Simulation summary

The (10-10) surface of Hf2Co3Al in P63/mmc (4.3 Å film) was studied in HSE (remark: doubtful: it includes the strain energy of another functional's geometry), where its γ$_{surf}$ equals 2.46 J/m2.

PtSbSe (100) in Pmn2$_{1}$ (10.2 Å slab) was studied in HSE (remark: doubtful: it includes the strain energy of another functional's geometry), where its γ$_{surf}$ equals 0.62 J/m2.

Within r²SCAN, the (110) surface of Y5GaAl4 in P4/mmm (5.0 Å film) is found to have a γ$_{surf}$ of 1.11 J/m2.

NiTi (100) in Pnma (10.2 Å slab) was studied in PET-OMat-S (machine-learned potential), where its γ$_{surf}$ equals 2.11 J/m2.

Ca$_{4}$Mg (110) in I4/m (6.8 Å slab) was studied in rev-vdW-DF2 (remark: doubtful: it includes the strain energy of another functional's geometry), where its γ$_{surf}$ equals 0.56 J/m2.

CoPd$_{2}$Ni$_{4}$ (11-20) in R3m (3.9 Å slab) was studied in r²SCAN, where its γ$_{surf}$ equals 2.02 J/m2.

Within HSE, Cs$_{2}$Sb (110) in Pnma (8.8 Å slab) (remark: doubtful: it includes the strain energy of another functional's geometry) is found to have a γ$_{surf}$ of 0.22 J/m2.

Within r²SCAN, tin monosulfide (100) in P4/nmm (10.4 Å slab) is found to have a γ$_{surf}$ of 0.25 J/m2.

Sc$_{5}$Fe (100) in C2/m (15.3 Å slab) was studied in PET-OMat-S (machine-learned potential), where its γ$_{surf}$ equals 0.78 J/m2.

Within HSE, Ti$_{2}$Ru (001) in Cmcm (11.0 Å slab) (remark: doubtful: it includes the strain energy of another functional's geometry) is found to have a γ$_{surf}$ of 2.50 J/m2.

MnGaGe (001) in I4/mmm (11.5 Å slab) was studied in HSE12s (remark: doubtful: it includes the strain energy of another functional's geometry), where its γ$_{surf}$ equals 0.65 J/m2.

The (010) surface of NiPS in P21/c (8.2 Å film) was studied in SOGGA (remark: doubtful: it includes the strain energy of another functional's geometry), where its γ$_{surf}$ equals 0.75 J/m2.

HfRhAs (10-10) in P-62m (22.9 Å slab) was studied in GGA-PBEsol, where its γ$_{surf}$ equals 2.13 J/m2.

Within HSE, YRh$_{2}$Zn$_{2}$ (101) in P4/mbm (11.2 Å slab) (remark: doubtful: it includes the strain energy of another functional's geometry) is found to have a γ$_{surf}$ of 1.11 J/m2.

The (100) surface of Pd5Au2Te in I4/mmm (6.1 Å film) was studied in GGA-PBEsol, where its γ$_{surf}$ equals 1.36 J/m2.

In$_{3}$P$_{2}$As (100) in C2 (18.9 Å slab) was studied in PBEsol+D3 (remark: doubtful: it includes the strain energy of another functional's geometry), where its γ$_{surf}$ equals 0.85 J/m2.

Within GGA-PBEsol, NiCu$_{3}$Al (11-20) in R3m (9.1 Å slab) is found to have a γ$_{surf}$ of 1.66 J/m2.

Within BEEF-vdW, BaSr$_{3}$S$_{4}$ (110) in P4/mmm (15.2 Å slab) (remark: doubtful: it includes the strain energy of another functional's geometry) is found to have a γ$_{surf}$ of 0.41 J/m2.

Within EAM (force field), Ta$_{3}$W$_{2}$Mo$_{2}$ (010) in P-1 (6.0 Å slab) (remark: doubtful: a label or description may not fit the structure that was computed) is found to have a γ$_{surf}$ of 2.68 J/m2.

Within GGA-PBEsol, LaYBi (100) in P4/nmm (4.6 Å slab) is found to have a γ$_{surf}$ of 0.96 J/m2.

TiMo$_{8}$ (110) in I4/mmm (13.3 Å slab) was studied in HSE (remark: doubtful: it includes the strain energy of another functional's geometry), where its γ$_{surf}$ equals 3.22 J/m2.

Within HSE, HfZr$_{2}$SiC$_{4}$ (11-20) in P3m1 (5.2 Å slab) is found to have a γ$_{surf}$ of 1.68 J/m2.

Within WC, Hf$_{3}$Zn$_{2}$ (110) in P4/mmm (9.1 Å slab) (remark: doubtful: it includes the strain energy of another functional's geometry) is found to have a γ$_{surf}$ of 2.15 J/m2.

AuAl (001) in P4/nmm (10.5 Å slab) was studied in r²SCAN+D4, where its γ$_{surf}$ equals 1.13 J/m2.

Co$_{3}$Ni$_{3}$Cu (0001) in P6$_{3}$/m (10.0 Å slab) was studied in EAM (force field), where its γ$_{surf}$ equals 1.79 J/m2.

Al$_{2}$BP$_{3}$ (100) in Imm2 (3.6 Å slab) was studied in SevenNet-0+D3(BJ) (machine-learned potential), where its γ$_{surf}$ equals 0.90 J/m2.

Within PET-OMat-S+D3(BJ) (machine-learned potential), KInSbH (11-20) in R3m (6.8 Å slab) is found to have a γ$_{surf}$ of 0.49 J/m2.

Within vdW-DF3-opt1, VWSn (101) in I4/mmm (12.5 Å slab) (remark: doubtful: it includes the strain energy of another functional's geometry) is found to have a γ$_{surf}$ of 2.24 J/m2.

KNaSmNbO$_{5}$ (100) in P4/nmm (11.3 Å slab) was studied in MACE-MPA-0 (machine-learned potential), where its γ$_{surf}$ equals 0.72 J/m2.

TaRuSi (010) in Pnma (7.7 Å slab) was studied in GGA-PBEsol, where its γ$_{surf}$ equals 3.13 J/m2.

Ba$_{5}$Bi$_{2}$O$_{2}$ (110) in C2/m (10.3 Å slab) was studied in DFT-LDA (remark: doubtful: it includes the strain energy of another functional's geometry), where its γ$_{surf}$ equals 0.50 J/m2.

CaAuAl (100) in P4/nmm (15.0 Å slab) was studied in PET-OMAD-S (machine-learned potential), where its γ$_{surf}$ equals 0.95 J/m2.